According to r2SCAN+rVV10//rev-vdW-DF2, H$_{2}$* dissociation to 2 H* on Cp/Rh(111) at 2.5 Cp/nm² (1.57 nm² cell) (remark: the same calculation in rev-vdW-DF2 missed its lab check on clean surfaces' barriers; the slab's lower magnetic state isn't used; the top lies below the separated reactants or products) has an activation barrier for the back reaction starting from separately adsorbed products of 0.72 eV and an E$_{TS}$ relative to the gas-phase reactant of -0.42 eV.

At the r2SCAN level, a Ga atom (with a share of the trapped electrons; neighbours O at 1.90, 1.91 and 1.99 Å; nearest metal In at 2.60 Å; 4.14 Å from the defect) at interstitial H (charge -1; as a hydroxyl; nearest metals In at 2.4 Å, In at 2.5 Å, In at 2.6 Å, Ga at 2.8 Å and In at 3.1 Å) in non-crystalline In-Ga oxide of metal composition In:Ga = 2:1 (remark: not checked against measurements; a learned potential made the glass; the structure isn't a minimum in HSE06; it may ionize in a larger cell; metals trap two of the electrons, and in HSE06 such forms are almost never as stable as charge +1; without the cell's charged background, about 0.2 eV higher per unit of positive charge; with the core hole its sign may differ) shows a ΔE$_{B}$(Ga 1s, initial state) with respect to the pristine-film Ga average of -0.13 eV and an initial-state Ga 1s core-level shift (CLS) from the same atom's binding energy in the pristine structure of -0.18 eV.

According to transition-state theory on rev-vdW-DF2//r2SCAN+rVV10, the reaction SiMe3(NMe2) → SiMe3* + NMe2* (SiMe3(NMe2) = (dimethylamino)trimethylsilane) on bare amorphous Al2O3 (1.11 nm² cell, gas at 10 Pa) (remark: this method missed its lab check on sticking probabilities; one patch of a glass that a learned potential made) has an Arrhenius activation energy for reaction from the adsorbed state (250 °C) of 0.41 eV, a log k (base 10, k in s⁻¹) for the surface reaction from the adsorbed state at 250 °C of 8.2, a log10(k$_{rev}$/s⁻¹) at 250 °C of 4.8 and a log10 of the forward rate per site in s⁻¹ at 250 °C, ignoring the reverse reaction of 4.3.

According to optB88-vdW//rev-vdW-DF2, SiN(CH$_{3}$)$_{2}$* + H* → HN(CH$_{3}$)$_{2}$* + Si* on an Si-terminated TaSi$_{2}$(10$\bar{1}$2) slab (remark: the same calculation in rev-vdW-DF2 missed its lab check; the saddle is only one stage's, and another may be higher; DFT didn't follow the whole path) has an activation energy relative to the separately adsorbed reactants of 1.25 eV.

According to scalar-relativistic MP2, an isolated pair of neutral Li and Cl atoms (lowest electronic state found, spin-unrestricted) (remark: less sure, as one determinant describes the pair poorly; unlike r2SCAN's) has a net number of unpaired spins at a separation of 0.1 Å of 0.00.

According to r2SCAN, a free-standing 0.18 nm thick (111) film of Mo (space group Im-3m) (2 atomic layers) (remark: magnetic here, unlike the bulk, perhaps spuriously) has a smearing-broadened DOS(E$_{F}$) for an in-gap Fermi level of 0.000 states/(eV atom).

According to r2SCAN+rVV10, the reaction C5H9O2* + H2 → tBuCOOH + H* at a full inhibitor layer of pivalic acid (bound by tBuCOOH + NH2* → C5H9O2* + NH3; 3.4 per nm²) on amorphous Si$_{3}$N$_{4}$ with 4.3×10¹⁴ cm⁻² NH$_{2}$ and 4.3×10¹⁴ cm⁻² NH (1.16 nm² cell) (remark: this method missed its lab check on layers' densities and losses; its edge-sharing tetrahedra may be unusually reactive; one patch of a glass that a learned potential made; the slab has a lower form) has a final-state energy with products adsorbed, relative to reactants at infinite separation of 0.20 eV, an E(separated products) − E(separated reactants) of 1.18 eV and a desorption energy E$_{des}$ of the gas-phase product of 0.98 eV.

At the LAK on r2SCAN geometries level, an O atom (neighbours Ga at 1.92 Å (which has 4 O), In at 2.23 Å (4 O), In at 2.23 Å (6 O); 3.18 Å from the defect) at an O vacancy holding one H (charge 0; as H on metal; the missing O was bonded to 1 In and 2 Ga; nearest metals In at 1.5 Å, Ga at 1.8 Å, Zn at 2.3 Å, Ga at 2.8 Å and Zn at 3.7 Å) in amorphous mixed oxide of indium, gallium and zinc in the atomic proportions 1:2:1 (remark: not checked against measurements; a learned potential made the glass; this form is never the stable one in HSE06) shows an A$_{iso}$(¹⁷O) of -40.1 MHz, a ¹⁷O hyperfine principal value (smallest in magnitude) of -24.3 MHz, a ¹⁷O hyperfine coupling A$_{yy}$ (intermediate-magnitude principal value) of -24.9 MHz and a largest-magnitude principal value of the ¹⁷O hyperfine tensor of -71.0 MHz.

According to BEEF-vdW on rescaled rev-vdW-DF2 geometries, C in place of one N atom in the top plane of the N-terminated ε-TaN(10-11) surface (remark: the same calculation in rev-vdW-DF2 missed its lab check on pure metals; reference state: run without spin, though it may be magnetic) has an impurity segregation energy, E(this site) − E(same site type 4.8 Å deep) of 0.95 eV.

According to r2SCAN+rVV10, polar orthorhombic ZrO$_{2}$ (space group 29) with cation-site Ga at 12.5% and compensating O vacancies on 3.12% of the O sublattice ((111) film at +2% biaxial strain, one quasi-random Zr28Ga4O62 cell, single domain, axis 1 the long one and 3 along the polarization as counted from fluorite) (remark: the polar phase is strongly distorted) has a frozen-ion piezoelectric stress coefficient e33 of 0.36 C/m², an e33 − e33^(0), with e33^(0) the clamped-ion term of -1.25 C/m² and an elastic stiffness coefficient C33, clamped-ion contribution of 416 GPa.

According to scalar-relativistic r2SCAN, an isolated Ti⁰–Nb⁰ atom pair (lowest electronic state found) has an energy difference ΔE between the second-lowest and lowest electronic configurations found at a separation of 0.25 Å of 0.69 eV, an energy difference ΔE between the second-lowest and lowest electronic configurations found at a separation of 0.45 Å of 0.77 eV, an energy difference ΔE between the second-lowest and lowest electronic configurations found at a separation of 1 Å of 0.18 eV, an energy difference ΔE between the second-lowest and lowest electronic configurations found at a separation of 1.1 Å of 0.51 eV, an energy difference ΔE between the second-lowest and lowest electronic configurations found at a separation of 1.4 Å of 0.73 eV and an energy difference ΔE between the second-lowest and lowest electronic configurations found at a separation of 1.5 Å of 0.19 eV.

According to rev-vdW-DF2, the CH$_{3}$CH* → CH$_{3}$* + CH* reaction on silicon-terminated MnP-type RhSi(011) (axes b < a < c) (remark: this method missed its lab check) has an energy barrier for the surface reaction from the adsorbed initial state of 2.00 eV.

According to CCSD(T)//ωB97X-D3(BJ), the gas-phase bond fission of Ga(O)H yielding GaH + O (remark: not checked against measurements) has a D_0 of 4.41 eV.

At the r2SCAN+rVV10 level, an Mg(0001) substrate with a pseudomorphic Ru coating shows a film strain from lattice mismatch, own HCP (0001) reference (+ = tensile, − = compressive) of 17.8 %.

According to optB88-vdW//rev-vdW-DF2, the reaction CHNH2* → CNH2* + H* on Cu(111) (remark: not checked against measurements) has a reaction energy E$_{rxn}$, non-interacting separate adsorbates of 0.20 eV.

According to r2SCAN+rVV10//rev-vdW-DF2, the reaction Ru(C2H5)Cp(CO)2* → Ru(C2H5)Cp(CO)* + CO* on Ru(10-11) (remark: this method puts whole depositions too far uphill; a bond is so stretched that an adsorbate may be little more than its pieces) has a reaction energy E$_{rxn}$, non-interacting separate adsorbates of -1.55 eV.

According to r2SCAN, an In atom (neighbours O at 2.14, 2.15, 2.17, 2.17 and 2.41 Å; nearest metal Ga at 3.15 Å; 2.27 Å from the defect) at an O vacancy (charge +1; the missing O was bonded to 3 In and 1 Zn; nearest metals In at 2.1 Å, Zn at 2.2 Å, In at 2.3 Å, In at 2.5 Å and Ga at 3.3 Å) in amorphous mixed oxide of indium, gallium and zinc in the atomic proportions 2:1:1 (remark: a learned potential made the glass; it may ionize in a larger cell; this form is never the stable one in HSE06) has an integrated s spin density within the atom's PAW sphere of 0.042 electrons, an atomic p spin population (PAW sphere) of 0.018 electrons and a d spin density integrated over the atom's PAW sphere of 0.003 electrons.

According to r2SCAN on r2SCAN+rVV10 geometries, an N atom (in C9H17HfN2O3; bonded to 2 C and Hf, and to Hf of the surface; one of 2 alike) of the adsorbed product of the step O-Hf(C5H5)(NMe2)2* + O3 → O-Hf(NMe2)2(C5H5O3)* (earlier: HfCp(NMe2)3 binds at O-H and loses NMe2 as HNMe2) on HfO$_{2}$($\bar{1}$11) (monoclinic, hydroxylated, 2.3 terminal OH nm⁻² + 2.3 bridging OH nm⁻²) (coverage 0.76 per nm²) (remark: the product may have lower forms) has a N Bader charge (ground state) of -1.31 e, a Q$_{Bader}$ of N (final state, incl. core-hole charge) of -1.21 e and an adsorbate's uptake of Bader electrons in response to core ionisation (overstates the charge transfer) of 0.22.

At the B2GP-PLYP-D3(BJ)//ωB97X-D3(BJ) level, the gas-phase dissociative ionization e⁻ + InMe3(PH3) → InMe2(PH3)⁺ + CH3 + 2 e⁻ (remark: not checked against measurements) shows a thermodynamic threshold energy at 0 K of 7.91 eV.

According to rev-vdW-DF2, the band of the Ge-H stretch of GeH bonded to Ge and two Si (one mode per cell) at the reacting site before the step Cl* + H* → HCl(g) (at two bonded surface atoms (Ge-Cl and Ge-H)) on Si(110) covered with hydrogen except at the reacting site (1.3 nm² cell) has a mean length of the bonds involved in the stretch of 1.552 Å.

According to HSE06 on r2SCAN geometries, an O atom (bonded to 1 In and 2 Ga at 1.83 to 2.02 Å) in amorphous mixed oxide of indium, gallium and zinc in the atomic proportions 1:4:1 (defect-free, quenched sample 1) (remark: such values missed their lab check; a learned potential made the glass) has a ¹⁷O quadrupolar coupling constant C_Q of 5.32 MHz.

According to ωB97M-V//ωB97X-D3(BJ), the reactant complex of the gas-phase ligand exchange Pt(MeCp)(CH3)3 + AlH3 → PtH(MeCp)(CH3)2 + AlH2(CH3) (singlet) (remark: not checked against measurements) has an enthalpy change from the free reactants at 298 K of -66.0 kJ mol⁻¹.

According to rev-vdW-DF2, a single C-for-Si substitution 1.6 Å under the mixed Ni–Si termination of NiSi(010) (axes b < a < c) (remark: this method missed its lab check on pure metals; metastable, as a structure with a displaced host atom lies lower) has a substitution energy of C for Si (C referenced to gas-phase CH$_{4}$ minus 2 H$_{2}$, Si to solid Si) of 3.68 eV and an impurity segregation energy, E(this site) − E(same site type 5.0 Å deep) of -0.42 eV.

At the r2SCAN-D4//ωB97X-D3(BJ) level, the gas-phase dissociative ionization e⁻ + Sn(OtBu)2 → Sn(OtBu) + OtBu⁺ (rearranged) + 2 e⁻ (remark: not checked against measurements) shows a thermodynamic threshold energy at 0 K of 9.36 eV.